formula	symmetry	method	bulk modulus B [GPa]
orthorhombic Y2SeSTe	Imm2	DFT-r2SCAN	46
orthorhombic LaYSi2	Amm2	MACE-MPA-0 (machine-learned potential)	69
NbIrCo	P63/mmc	DFT (LDA)	313
Cd3HgSe2S2	Amm2	DFT-r2SCAN	56
orthorhombic RaSr3S4	Cmmm	LDA+SOC	55
Sc4Zr5	I4/mmm	DFT-PBEsol	75
rhombohedral Cu2MoCl6	R3	rVV10	24
NiAuSn6	R-3	DFT-PBEsol	71
WInO4	P21/c	PET-OMAD-S (machine-learned potential)	178
monoclinic GdBiO3	Cm	MACE-MPA-0 (machine-learned potential)	62
RuCo2Rh6	Immm	MACE-MPA-0 (machine-learned potential)	261
Zr2TiZn3	P4/mmm	PET-MAD-S 1.6 (machine-learned potential)	109
rhombohedral MgHg3S3Se	R3m	DFT-PBEsol	56
Ir2Co5	R-3m	DFT-PBEsol	258
tetragonal MgY5Sc4	P4/mmm	DFT-PBEsol	46
monoclinic ordered InTe0.75S0.25	Pm	DFT-PBEsol	37
hexagonal CaVB4	P6/mmm	PET-MAD-S 1.6 (machine-learned potential)	172
rhombohedral ScPd3Au3	R-3	PET-MAD-S 1.6 (machine-learned potential)	128
Sc3AsSeS	Imm2	DFT-PBEsol	96
tetragonal Sn4S5	I4/m	PET-OMAD-S (machine-learned potential)	52
tetragonal V2WSi2	P4/mbm	DFT-PBEsol	224
tetragonal Ni12ZnSb3	P4/mmm	SevenNet-0 (machine-learned potential)	183
orthorhombic MgCo2AsP	Fmm2	MACE-MPA-0 (machine-learned potential)	121
monoclinic Ga2GeO5	C2/c	DFT-PBEsol	164
orthorhombic ZrNb2Mo2	Cmcm	PET-MAD-S 1.6 (machine-learned potential)	132
triclinic Co7RhZn4B4	P1	PET-OMat-S (machine-learned potential)	182
hexagonal TaIrRh	P63/mmc	PET-OMAD-S (machine-learned potential)	295
monoclinic Rb4IrO4	C2/m	DFT-PBEsol	29
monoclinic Li2BaCaP2	C2/m	DFT-r2SCAN	47
cubic Y3ScRh4Te4	P-43m	MACE-MPA-0+D3(BJ) (machine-learned potential)	126
trigonal Ca2MgIn6	P-3m1	PET-OMat-S (machine-learned potential)	36
monoclinic ScSeS	P21	MACE-MPA-0 (machine-learned potential)	52